DFT results

Calculations on an O atom (bonded to 2 In and 1 Zn; 2.59 Å from the defect) at an O vacancy holding two H (charge 0; as two H on metals; the missing O was bonded to 4 In; nearest metals In at 2.1 Å, In at 2.3 Å, In at 2.3 Å, In at 2.5 Å and Zn at 3.5 Å) in amorphous InGaZnO4 of low density (5.53 g/cm³) with r2SCAN meta-GGA (remark: not checked against measurements; a learned potential made the glass; the structure isn't a minimum in HSE06; with the core hole its sign may differ) yield an initial-state O 1s core-level binding energy shift relative to the O average in the defect-free film of -0.49 eV and a defect-induced initial-state shift in the O 1s binding energy of the same atom of 0.28 eV.